Calculated properties

Compound & Symmetry & Case & Method & Remark & Result & experiment \\
\hline
RuO2 (ruthenia) & C2/m, monoclinic & (001) slab, 10.8 Å film & HSE03 & doubtful: it includes the strain energy of another functional's geometry & surface energy 1.1 J/m2 & - \\
HgZn3S3Te & Cm, monoclinic & neutral sulfur vacancy (site 3 of 3), 32-atom cell, from the pure elements & r2SCAN & - & formation energy 3.5 eV & - \\
TaP (tantalum monophosphide) & I4_1md, tetragonal & tin atom occupying a tantalum lattice site, 1 in 18 & optB88-vdW & doubtful: it includes the strain energy of another functional's geometry & substitution energy 4.6 eV & - \\
Ag3AsO4 (trisilver arsenate) & R3c, rhombohedral & - & WC & doubtful: it includes the strain energy of another functional's geometry & formation energy -0.6 eV/atom & Ag3AsO4 (P-43n): formation enthalpy = -634.29 kJ/mol (298.15 K) \\
PdSeO3 (palladium(II) selenite) & - & two-dimensional crystal & BLYP & - & ionization potential 4.6 eV & - \\
Cd8Se7Te & Pm, monoclinic & neutral antisite tellurium on the selenium sublattice (site 2 of 5), 32-atom cell & HSE06 & - & mean outward shift of the defect site's first shell of neighbours 0.133 Å; largest shift of a host atom 0.139 Å & - \\
SrNiSi2 & R3m, rhombohedral & neutral silicon self-interstitial, 32-atom cell, from the pure elements & PET-MAD-S 1.6 (machine-learned potential) & - & formation energy 1.6 eV & - \\
Mn4Rh8Al3Si & Pm-3m & - & PBEsol & - & magnetic moment 1.1 μB/atom & - \\
Ta5Mo(110) surface & P4/mmm, tetragonal & 4.6 Å film & PBEsol+DMFT & - & largest lasting moment of a d shell in the paramagnet 0.125 μB; largest instantaneous moment of a d shell 1.752 μB; mass enhancement of the quasiparticles 1.017 & - \\
Nb4ZnSnC2 & P-6m2, hexagonal & cadmium atom occupying a zinc lattice site, 1 in 4 & LDA & doubtful: it includes the strain energy of another functional's geometry & substitution energy 0.0 eV & - \\
HfPt3S8 & C2/m, monoclinic & bismuth atom occupying a platinum lattice site (site 2 of 2), 1 in 9 & HLE16 & - & net spin moment of the cell 1 μB; largest spin moment on one atom 0.152 μB & - \\
LiCa2Y3S6 & C2/m & - & PET-OMat-S (machine-learned potential) & - & shear modulus (Hill average) 42.17 GPa; Young's modulus (Hill average) 103.9 GPa; highest zone-centre vibration of the computed cell 285.9 cm⁻¹; energy of mixing from CaYS2 and LiYS2 in the R-3m structure -10.18 meV/atom; Poisson's ratio (Hill average) 0.232; longitudinal speed of sound in a polycrystal 5.870 km/s & - \\
FeCo3Ni8 & P-31m & (10-10) surface, 3.7 Å film & PBEsol & - & mean distance to the nearest neighbour 2.334 Å; distance between the film's outermost nuclei 2.323 Å; shortest distance between two atoms 2.227 Å & - \\
CsInBr3(001) surface & P-1, triclinic & 8.7 Å film & sX-LDA & - & computed smallest direct gap 3.498 eV & - \\
Hg2Zn3Se4Te(010) surface & R3m, rhombohedral & 8.4 Å film & PBEsol & - & computed band gap 1.0 eV & - \\
Ce6Ge3Br4Cl2 & C2/m, monoclinic & - & HSE06+D3(BJ) & - & largest spin moment on one atom 0.979 μB & - \\